- Zn9Pd2Sr (I4_1/amd, No. 141): r2SCAN width of the energy range where the principal components of Re ε differ in sign 0.00 eV, interband ε_2 averaged over 800–2500 nm 57
- La6P3TeSe2 (C2/m): r2SCAN+rVV10 width of the energy range where the principal components of Re ε differ in sign 0.00 eV, interband ε_2 averaged over 800–2500 nm 4.4
- Nb12PtAl3 (Pmmm): r2SCAN width of the energy range where the principal components of Re ε differ in sign 0.00 eV, interband ε_2 averaged over 800–2500 nm 61
- SnIn4CaSe8 (R3m, No. 160): r2SCAN+rVV10 width of the energy range where the principal components of Re ε differ in sign 0.00 eV, interband ε_2 averaged over 800–2500 nm 1.6
- La3ScAl8 (P3m1): r2SCAN width of the energy range where the principal components of Re ε differ in sign 0.00 eV, interband ε_2 averaged over 800–2500 nm 45
- SnZn4Ca5 (P4/mmm, No. 123): r2SCAN width of the energy range where the principal components of Re ε differ in sign 0.00 eV, interband ε_2 averaged over 800–2500 nm 19
- AlMg2 (Cmcm, No. 63): r2SCAN width of the energy range where the principal components of Re ε differ in sign 0.00 eV, interband ε_2 averaged over 800–2500 nm 60
- InRuSc2C (P4/mmm, No. 123): r2SCAN width of the energy range where the principal components of Re ε differ in sign 0.00 eV, interband ε_2 averaged over 800–2500 nm 17